* YSi/InAlP2(110) stack: r²SCAN specific interface energy γi -0.679 J m-2
* IrGe/InGaAs2(001) stack: r²SCAN specific interface energy γi 0.920 J m-2
* NiSi/CdSe(0001) stack: r²SCAN specific interface energy γi 1.42 J m-2
* Er on CdZnTe2(001): r²SCAN specific interface energy γi -1.92 J m-2
* NiSb/BeTe(110) stack: r²SCAN specific interface energy γi 0.973 J m-2
* Ni3Si on Si(111): r²SCAN specific interface energy γi 0.600 J m-2
* Hf3Si2 on BeTe(110): r²SCAN specific interface energy γi 1.06 J m-2
* Hf/CdSe(10-10) stack: r²SCAN specific interface energy γi -0.696 J m-2
* Er/BeTe(110) stack: r²SCAN specific interface energy γi -2.36 J m-2
* ScSi/BeTe(001) stack: r²SCAN specific interface energy γi 0.250 J m-2
* Cr3Ge/SiGe(110) stack: r²SCAN specific interface energy γi 1.54 J m-2
* Rh on CdSe(0001): r²SCAN specific interface energy γi 1.03 J m-2
* Cu/InP(110) stack: r²SCAN specific interface energy γi 1.02 J m-2
* Pd2Si/BAs(001) stack: r²SCAN specific interface energy γi 0.823 J m-2
* interface between copper and tantalum: r²SCAN excess energy per unit interface area 0.609 J m-2, interfacial work of separation 3.53 J m-2
* Ru2Si/BAs(001) stack: r²SCAN specific interface energy γi 1.14 J m-2
* Re/CdZnTe2(001) stack: r²SCAN specific interface energy γi 1.73 J m-2
* Ru2Si/InAlP2(110) stack: r²SCAN specific interface energy γi 0.477 J m-2
* RhGe/In2AsP(110) stack: r²SCAN specific interface energy γi 0.593 J m-2
* ErSi on Ge(001): r²SCAN specific interface energy γi -0.139 J m-2
* Ti2AlN/ZnS(001) stack: r²SCAN specific interface energy γi -1.02 J m-2
* Pb/AlGaAs2(001) stack: r²SCAN specific interface energy γi 0.590 J m-2
* In/Ge(110) stack: r²SCAN specific interface energy γi 0.405 J m-2
* Sc on ZnS(001): r²SCAN specific interface energy γi -3.06 J m-2